Computed values

strontium calcium silicide SrCaSi4 (P-3m1, #164), Sc dopant on a Ca site, substituted fraction x = 1/4 by WC (remark: doubtful: it includes the strain energy of another functional's geometry) => substitutional energy 0.30 eV
Co5IrPd6 (Cm), close pair by r2SCAN+rVV10 (remark: doubtful) => net spin magnetisation per cell 25.71 μ_B
strontium gold phosphide SrAuP (P213, #198), Y dopant on a Sr site, substituted fraction x = 1/8 by DFT (LDA) (remark: doubtful: it includes the strain energy of another functional's geometry) => substitutional energy 0.29 eV
intermetallic Cu3Al4 (R-3m, #166), (11-20) facet, film 5.6 angstroms in thickness by optB88-vdW (remark: doubtful: it includes the strain energy of another functional's geometry) => surface energy σ 1.27 J m⁻²
Ge8S3SeTe4 (Cm, #8) by DFT-PBEsol => formation energy -0.16 eV per atom
magnesium gallium arsenide MgGaAs (C2, #5), (100) facet, film 3.7 angstroms in thickness by HSE12s => calculated band gap 0.17 eV
intermetallic VCo3Ga2 (P4/mmm, #123) by DFT-PBEsol => elastic modulus C33 280.0 GPa, elastic modulus C44 132.6 GPa, Poisson's ratio from the Hill-averaged bulk and shear moduli 0.307, vL (polycrystal) 6.205 km s⁻¹, polycrystalline shear wave velocity 3.271 km s⁻¹, ΘD (elastic) 483.7 K
AgBC4N4 (P-43m, #215), P dopant on a N site, substituted fraction x = 1/16 by DFT (r2SCAN) => substitutional energy 1.51 eV
intermetallic Ti5In3 (P63/mcm, #193), Pb dopant on an In site, substituted fraction x = 1/12 by r2SCAN+SOC => density of states N(E) averaged over approximately EF ± 0.4 eV 1.037 states/eV per atom
YHBrI (P63mc, #186), two-dimensional (2D) nanosheet, 3-layer by rVV10 => calculated band gap 2.88 eV
In4Ga3As2Sb5 (P1) by DFT (LDA) => density of states N(E) averaged over approximately EF ± 0.4 eV 0.516 states/eV per atom
In6Ga2Bi (C2/m), (010) surface, 9.4 Å film by DFT (LDA) (remark: doubtful: it includes the strain energy of another functional's geometry) => surface energy σ 0.51 J m⁻²